With SG4, we obtain for intermetallic Nb2Ni3RhAl6 (I4mm, tetragonal) (pressurized to 20 GPa) a N(E) within ~0.4 eV of E_F of 0.435 states/eV per atom.

With PBEsol, we obtain for intermetallic Sc6AgAuIn4 (I4/mmm, tetragonal) a N(E) within ~0.4 eV of E_F of 0.841 states/eV per atom, a polycrystalline shear modulus in the Voigt-Reuss-Hill approximation of 35.14 GPa, an aggregate Young's modulus Y (VRH) of 92.22 GPa, a c11 of 140.4 GPa, a c12 of 29.44 GPa and a c13 of 74.80 GPa.

Calculations on Y3Au3Ag3Al2Ga (Imm2) with HSE06 yield a N(E) within ~0.4 eV of E_F of 0.308 states/eV per atom.

With PBEsol, we obtain for SnSi4Ge2C3 (Cm) a N(E) within ~0.4 eV of E_F of 0.135 states/eV per atom, a largest normal-mode wavenumber at the simulation cell's Brillouin-zone center of 758.1 1/cm and a formation energy referenced to the Imm2 phases of SnSi4Ge5 and SnSi4C5 of 276.0 meV atom⁻¹.